DFT results

| Formula | Symmetry | System | Method | Remark | Result |
|---|---|---|---|---|---|
| lanthanum iron oxide (La₂Fe₂O₇) | Fd-3m | - | DFT-r2SCAN | - | shortest Fe–O distance 1.97 angstrom; shortest La–O distance 2.24 angstrom |
| La₁₀Si₈O₃ | P6/mmm | Cu at infinite dilution | DFT-r2SCAN | it replaces Si | dissolution energy at saturation 0.39 eV; solute misfit volume -0.4 Å³ per solute atom |
| thortveitite-type Sc₂Ge₂O₇ | - | neutral O-site vacancy (V_O), O-rich growth conditions, 2c site at fractional coordinates (0, 0, 0.5) | DFT-r2SCAN | - | E_form 3.05 eV |
| parakeldyshite (Na2ZrSi2O7) | P-1 | (110) surface, ending in O over Na | DFT-r2SCAN | - | energy of occupied surface states above the valence band maximum 0.57 eV; unoccupied surface-state position below the conduction band edge 0.26 eV; average surface stress (f_xx + f_yy)/2 (positive in tension) -0.2 N/m |
| PtP₂O₆ | Pmna | F incorporated on the O sublattice (F_O), Wyckoff position 8i (0.11, 0.26, 0.83) | DD-RSH-CAM | further charges may be stable | (1+/1-) defect level above the top of the valence band 3.35 eV; (1+/1-) defect level below the bottom of the conduction band 3.80 eV |
| double perovskite Sr₂YTaO₆ (010) | - | O termination above O and SrO | DFT-r2SCAN | - | energy of occupied surface states above the valence band maximum 0.61 eV; average surface stress (f_xx + f_yy)/2 (positive in tension) 0.9 N/m |
| 2H-WS2 | P63/mmc | interstitial H | r²SCAN+rVV10 with HSE06 band edges | - | unpaired electron number in the q = +1 state 0.00; unpaired electron number in the q = 0 state 1 |
| 4H-SiC | P63mc | Mg on Si's site next to interstitial O | DFT-r2SCAN | - | binding energy E_b (energy released on pairing) for (Mg_Si-Oᵢ)¹⁺ formed from Mg_Si⁰ + Oᵢ¹⁺ 1.71 eV; binding energy E_b (energy released on pairing) for (Mg_Si-Oᵢ)⁰ formed from Mg_Si⁰ + Oᵢ⁰ 1.69 eV; binding energy E_b (energy released on pairing) for (Mg_Si-Oᵢ)¹⁻ formed from Mg_Si¹⁻ + Oᵢ⁰ 1.47 eV; binding energy E_b (energy released on pairing) for (Mg_Si-Oᵢ)²⁻ formed from Mg_Si²⁻ + Oᵢ⁰ 0.34 eV |
| Li2ZnSnSe4 | Pc | Li on Zn's site, in the growth that favours it most | r²SCAN with HSE06 band edges | - | E_f(q = +1, E_F = E_VBM) 0.52 eV; E_f(q = 0, E_F = E_VBM) 0.84 eV; E_f(q = -1, E_F = E_VBM) 1.38 eV |
| gallium aluminum antimonide (Ga₇AlSb₈) | F-43m | vanadium incorporated on the Ga sublattice, 24g site at (0.0, 0.25, 0.25) | r²SCAN+rVV10 with HSE06 band edges | further charges may be stable | ZPL position for hole capture by a center of charge -1 0.71 eV; lattice relaxation energy for hole capture by the -1 charge state 0.12 eV; average phonon energy ⟨ħω⟩ for hole trapping at a defect of charge -1 14 meV; lower limit of the Huang-Rhys parameter for hole capture at q = -1 8.6; classical activation barrier to radiationless hole capture at a centre of charge -1 0.71 eV; luminescence band maximum for radiative capture of a hole by the defect with charge -1 0.59 eV |
| magnesium mercury sulfide (Mg₂HgS₃) | Fdd2 | F incorporated on the S sublattice (F_S), 16b position, fractional coordinates 0.01, 0.08, 0.88, optimal growth conditions for forming the defect | r²SCAN with HSE06 band edges | - | E_f(q = +1, E_F = E_VBM) -0.62 eV; E_f(q = -1, E_F = E_VBM) 3.30 eV; E_f(q = -2, E_F = E_VBM) 6.64 eV; E_f(q = -3, E_F = E_VBM) 9.59 eV |
| barium strontium titanium oxide (BaSr₄Ti₅O₁₅) | P4/mmm | O-site vacancy (V_O), 2h position, fractional coordinates 0.5, 0.5, 0.2, optimal growth conditions for forming this defect | r²SCAN with HSE06 band edges | further charges may be stable; The perfect crystal gains by a distortion that a defect or a carrier set off in another calculation, so it is probably unstable at 0 K, and these numbers are for the undistorted form | E_f(q = +2, E_F = E_VBM) -6.59 eV; E_f(q = +1, E_F = E_VBM) -3.31 eV; E_f(q = 0, E_F = E_VBM) -0.02 eV |
| niobium iron boride (Nb₂FeB₂) | P4/mbm | (100) surface plane, a half layer of Fe termination above B | DFT-r2SCAN | - | shift of the outer Fe atoms toward the vacuum, relative to the slab midplane -0.12 angstrom |
| scandium cobalt silicide (ScCo₃Si₂) | P6/mmm | (11-21) surface plane, ScCo₂Si₂ termination above Co | DFT-r2SCAN | - | work function Φ 4.63 eV |
| magnesium vanadium chloride (Mg₂VCl₆) | C2/m | - | r²SCAN+U+rVV10 | - | shortest V–Cl distance 2.49 angstrom; shortest Mg–Cl distance 2.50 angstrom |
| C₁₄H₁₄Cl₂N₄Zn (100) | P2₁ | H (out of CH₂) termination above H (out of NH), H, a half layer of C, C, N (out of NH), Cl, CH (out of CH₂) and CH₃ | r²SCAN+rVV10 | - | shift of the outer H atoms toward the vacuum, relative to the slab midplane 0.07 angstrom |
| La3Cu3Bi4 | I-43d | Er on La's site, in the growth that favours it most | r²SCAN+rVV10 with HSE06 band edges | - | E_f(q = 0, E_F = E_VBM) 0.31 eV |
| calcium gallium oxide (CaGa₂O₄) | Pna2₁ | H interstitial (Hᵢ) | DFT-HSE06 | - | (1+/1-) defect level above the top of the valence band 4.35 eV; (1+/1-) defect level below the bottom of the conduction band 0.52 eV |
| intermetallic PrAgPb (10-10) | P6₃mc | a half layer of Pr termination above AgPb | DFT-r2SCAN | - | γ_surf 1.18 J m-2 |
| strontium tin oxide (Sr₄SnO₆) | R-3c | (10-11) surface plane, O termination above 2 Sr, from the bulk band edges | DFT-r2SCAN | - | ionization energy 4.02 eV |
| niobium germanide (Nb₅Ge₃) | I4/mcm | neutral Nb-site vacancy (V_Nb), Nb-rich growth conditions, 4c site at fractional coordinates (0, 0, 0) | DFT-r2SCAN | - | E_form 1.98 eV |
| KLi₂AsSe₄ | I-42m | Mg incorporated on the Li sublattice (Mg_Li), at the chemical potential limit most favorable to the defect | r²SCAN+rVV10 with HSE06 band edges | further charges may be stable | formation energy (E_F = E_g/2) 0.45 eV |
| HgCdSeS | R3m | Hg-site vacancy (V_Hg), at the chemical potential limit most favorable to the defect | r²SCAN+rVV10 with HSE06 band edges | further charges may be stable | E_f(q = +2, E_F = E_VBM) 1.17 eV; E_f(q = 0, E_F = E_VBM) 1.41 eV; E_f(q = -2, E_F = E_VBM) 2.11 eV |
| Be4Te3Se | P-4m2 | Li on Be's site, site 2g at 0 0.5 0.61, in the growth that favours it most | r²SCAN with HSE06 band edges | - | formation energy (E_F = E_g/2) -0.07 eV |
| K₄B₁₀O₁₅(OH)₄ | C2/c | Ge incorporated on the B sublattice (Ge_B), 8f site at (0.04, 0.34, 0.83) | DFT-HSE06 | - | (1+/1-) defect level above the top of the valence band 4.39 eV; (1+/1-) defect level below the bottom of the conduction band 2.62 eV |
| ScGe₂TaO₈ (100) | I-4m2 | O termination above O and ScGe₂TaO₄, from the bulk band edges | DFT-r2SCAN | - | ionization energy 8.06 eV |
| ScInO3 | R-3 | interstitial Sc | r²SCAN with HSE06 band edges | further charges may be stable | unpaired electron number in the q = +3 state 0.00; unpaired electron number in the q = +2 state 1 |
| Li₂SrGeS₄ | I-42m | S-site vacancy (V_S) | r²SCAN with HSE06 band edges | further charges may be stable | zero-phonon line for electron capture in charge state +1 2.13 eV; relaxation energy for electron capture in charge state +1 0.94 eV; average phonon energy for electron capture in charge state +1 32 meV; lower limit of the Huang-Rhys parameter for electron capture at q = +1 29.4; classical ΔE_b for nonradiative electron capture at charge +1 0.38 eV; luminescence band maximum for radiative capture of an electron by the defect with charge +1 1.19 eV |
| intermetallic Fe₃Rh₄Zn (10-11) | R-3m | a half layer of Zn termination above Rh | DFT-r2SCAN | - | shift of the outer Zn atoms toward the vacuum, relative to the slab midplane -0.12 angstrom |
| silver zinc gallium oxide (AgZn₂GaO₄) | I-42m | Zn antisite on the Ga site (Zn_Ga) | r²SCAN with HSE06 band edges | - | acceptor ionization energy (0/1-) 1.05 eV; (0/1-) defect level below the bottom of the conduction band 0.59 eV |
| β-ZnC₂O₄ (011) | - | O termination above O and C | DFT-r2SCAN | - | γ_surf 0.23 J m-2 |
| yttrium copper tungsten oxide (YCuW₂O₈) | P-1 | Zr incorporated on the Y sublattice (Zr_Y) | r²SCAN with HSE06 band edges | further charges may be stable | FWHM at 300 K of the luminescence from hole capture by a centre of charge 0 0.49 eV |